- a regular O atom near the interface of amorphous SiO2 on rutile SnO2(101), 3.7 Å into the amorphous SiO2 from interface 1, total charge +1, reaction: O-H → H on another O, sought towards the channel's middle: HISS (remark: one path at one site in one model; the reactants have a lower arrangement; not checked against measurements) reaction energy, ΔE -0.62 eV
- As• defect bonded to one each of Al, Ga and In near the Al2O3/In0.5Ga0.5As(001) (As-terminated) interface, 1.0 Å into the In0.5Ga0.5As from interface 2, the lower As-terminated (001) face of In0.5Ga0.5As against Al2O3, total charge 0, reaction: As• + H2O → As-OH + H: r²SCAN+rVV10 (remark: one path at one site in one model; the released atom ends up bonded, not free; an end point may not be fully relaxed; the path dips below its start; not checked against measurements) reaction energy, ΔE 0.91 eV
- a-ZrO2/a-Al2O3 interface with a nearby oxygen vacancy, 5.4 Å into the amorphous ZrO2 from interface 1, total charge 0, reaction: the O vacancy + H2 → 2 H on its cations: DFT-HSE06 (remark: one path at one site in one model; the start was held apart, and is no minimum; the H2 is bound to the site; not checked against measurements) reaction energy, ΔE -1.63 eV
- an O vacancy near the interface of amorphous La2O3 on amorphous SiO2, 2.4 Å into the amorphous La2O3 from interface 1, total charge 0, reaction: the O vacancy + H2 → 2 H on its cations: DFT-r2SCAN (remark: one path at one site in one model; the start was held apart, and is no minimum; a lower spin state wasn't relaxed; not checked against measurements) reaction energy, ΔE -1.66 eV
- Ga dangling bond (two Sb and one O neighbours) near the interface of Al2O3 on Ga-terminated GaSb(001), 0.2 Å into the GaSb from interface 1, the upper cation-terminated (001) face of GaSb against Al2O3, total charge 0, reaction: Ga• + H2O → Ga-OH + H: DFT-HSE06 (remark: one path at one site in one model; the released atom ends up bonded, not free; the reactants have a lower arrangement; the products have a lower arrangement; not checked against measurements) reaction energy, ΔE -0.38 eV
- intact Si–O bond close to the SiO2/polar-face Al0.25Ga0.75N interface, 1.4 Å into the amorphous SiO2 from interface 2, the N face, (000-1), of Al0.25Ga0.75N against SiO2, total charge 0, reaction: Si-O + H2 → Si-H + H-O: RPBE (remark: one path at one site in one model; the bonds that change differ from those named; the reactants have a lower arrangement; the products have a lower arrangement; not checked against measurements) reaction energy, ΔE 1.68 eV
- regular arsenic-arsenic bond near the interface of Al2O3 with the arsenic-terminated (001) face of GaAs, 1.0 Å into the GaAs from interface 1, the upper As-terminated (001) face of GaAs against Al2O3, total charge 0, reaction: among the atoms of As-As + HF, a step that breaks As-H and forms As-H: r²SCAN+rVV10 (remark: one path at one site in one model; not checked against measurements) reaction energy, ΔE 0.59 eV
- unbroken C-O bond near the SiO2-on-4H-SiC(1-100) interface, 0.4 Å into the amorphous SiO2 from interface 1, total charge 0, reaction: C-O + H2O → C-OH + H-O: RPBE (remark: one path at one site in one model; may include a change elsewhere in the stack; the reactants have a lower arrangement; the products have a lower arrangement; not checked against measurements) reaction energy, ΔE 0.40 eV
- an O vacancy near the interface of SiO2 on Si0.5Ge0.5(001) strained to Si, 0.1 Å into the amorphous SiO2 from interface 1, total charge +1, reaction: among the atoms of Si-H-Si, a step that breaks Si-H and forms Si-Si and O-H: DFT-r2SCAN (remark: one path at one site in one model; not checked against measurements) reaction energy, ΔE 0.86 eV
- dangling bond of Si3≡Si• type near the Si(001)/SiO2 interface (model 3), 0.8 Å into the Si from interface 2, total charge 0, reaction: Si• + H2O → Si-OH + H: DFT-HSE06 (remark: one path at one site in one model; the bonds that change differ from those named; the released atom ends up bonded, not free; the reactants have a lower arrangement; the products have a lower arrangement; not checked against measurements) reaction energy, ΔE 0.06 eV
- an O vacancy near the interface of SiO2 on the polar faces of GaN, 3.0 Å into the amorphous SiO2 from interface 1, the Ga face, (0001), of GaN against SiO2, total charge 0, reaction: among the atoms of Si-Si + a free H atom, a step that breaks Ga-O and forms Si-H: DFT-HSE06 (remark: one path at one site in one model; the start was held apart, and is no minimum; not checked against measurements) reaction energy, ΔE -0.65 eV
- vacant O site near the junction of GeO2 with the (001) surface of Ge, 0.6 Å into the amorphous GeO2 from interface 1, total charge 0, reaction: among the atoms of Ge-Ge + HCl, a step that breaks Ge-Ge and O-H and forms Ge-Cl, Ge-O, Ge-H and Ge-O: DFT-r2SCAN (remark: one path at one site in one model; may include a change elsewhere in the stack; not checked against measurements) reaction energy, ΔE -1.71 eV
- a-Al2O3/a-SiO2 interface with a nearby oxygen vacancy, 0.9 Å into the amorphous SiO2 from interface 1, total charge 0, reaction: Si-Si + H2O → Si-OH + H-Si: DFT-HSE06 (remark: one path at one site in one model; an end point may not be fully relaxed; the path dips below its end; the products have a lower arrangement; not checked against measurements) reaction energy, ΔE 0.75 eV
- vacant O site near the junction of HfO2 with the (001) surface of Si, 6.5 Å into the amorphous HfO2 from interface 1, the upper (001) face of Si against HfO2, total charge 0, reaction: the O vacancy + H2 → 2 H on its cations: HISS (remark: one path at one site in one model; the start was held apart, and is no minimum; the H2 is bound to the site; not checked against measurements) reaction energy, ΔE -2.20 eV
- N dangling bond (backed by two Si and one Ga) near the interface of Si3N4 on the polar faces of Al0.25Ga0.75N, 1.4 Å into the amorphous Si3N4 from interface 1, the metal face, (0001), of Al0.25Ga0.75N against Si3N4, total charge 0, reaction: N-H + H′2 → N-H′ + HH′: DFT-r2SCAN (remark: one path at one site in one model; not checked against measurements) reaction energy, ΔE 0.00 eV
- silicon dangling bond with back bonds to two oxygen atoms and one silicon atom near the interface of SiO2 with Si0.75Ge0.25(110) strained to match the silicon lattice, 1.4 Å into the amorphous SiO2 from interface 1, total charge 0, reaction: Si-Cl + H2O → Si-OH + HCl: DFT-r2SCAN (remark: one path at one site in one model; not checked against measurements) reaction energy, ΔE -0.03 eV
- a regular Hf-O bond near the interface of HfO2 on Ge(001), 1.8 Å into the amorphous HfO2 from interface 1, the upper (001) face of Ge against HfO2, total charge 0, reaction: among the atoms of Hf-O + HF, a step that breaks O-Hf, O-Hf, O-Hf, O-Hf, Hf-O and O-H and forms O-Hf and O-H: HISS (remark: one path at one site in one model; not checked against measurements) reaction energy, ΔE -0.70 eV
- Si dangling-bond defect of the Si_2O≡Si type near the interface of HfSiO4 on Si(001), 0.7 Å into the Si from interface 1, the upper (001) face of Si against HfSiO4, total charge 0, reaction: among the atoms of Si• + HCl, a step that breaks O-Hf and O-H and forms Si-H and Si-Cl: HISS (remark: one path at one site in one model; the start was held apart, and is no minimum; not checked against measurements) reaction energy, ΔE -0.83 eV
- regular Al-O bond near the interface of Al2O3 on Ge(001), 0.9 Å into the amorphous Al2O3 from interface 1, the upper (001) face of Ge against Al2O3, total charge 0, reaction: Al-O + H2O → Al-OH + H-O: r²SCAN+rVV10 (remark: one path at one site in one model; an end point may not be fully relaxed; the end is hardly a minimum; the path dips below its start; not checked against measurements) reaction energy, ΔE 0.55 eV